Simulation summary

Q: What does r²SCAN give for Ca3Ru [#65]?
A: The volume per atom is 36.5 Å³ per atom.

Task: estimate the r2SCAN+rVV10 result for Rb2HgP [#194].
Answer: volume per atom 34.7 Å³ per atom

Task: estimate the r2SCAN+rVV10 result for LaAlSiS5 [#144].
Answer: volume per atom 22.7 Å³ per atom

Task: estimate the r²SCAN result for MgRu5 [#5].
Answer: volume per atom 14.9 Å³ per atom

Task: estimate the r²SCAN result for Pt3RhO5 [#6].
Answer: volume per atom 12.4 Å³ per atom

Q: What does r²SCAN give for RbAgSnBi2 [#62]?
A: The volume per atom is 34.0 Å³ per atom.

Q: What does r²SCAN give for ZrNb2MoAs4 [Pm]?
A: The volume per atom is 18.3 Å³ per atom.

Q: What does r²SCAN give for Sr2Ag2O3 [#59]?
A: The volume per atom is 19.8 Å³ per atom.

Task: estimate the r²SCAN result for Li4Hg2O3 [C2/m].
Answer: volume per atom 13.3 Å³ per atom

Task: estimate the r2SCAN+rVV10 result for SiCO4 [C2].
Answer: volume per atom 13.9 Å³ per atom

Q: What does r2SCAN+U give for WReO6 [#225] (spin-restricted)?
A: The volume per atom is 13.4 Å³ per atom.

Q: What does r²SCAN give for AgTiNbO5 [P21/c]?
A: The volume per atom is 13.6 Å³ per atom.

Task: estimate the vdW-DF3-opt2 result for AgCuSb2Te2S2 [#6].
Answer: volume per atom 25.0 Å³ per atom

Task: estimate the r2SCAN+U result for BaCo2GeO6 [#15].
Answer: volume per atom 13.0 Å³ per atom

Q: What does r2SCAN+rVV10 give for 1T-ZrSe2 [P-3m1]?
A: The volume per atom is 25.6 Å³ per atom.

Task: estimate the r2SCAN+U result for CoCrZrO5 [#14].
Answer: volume per atom 10.2 Å³ per atom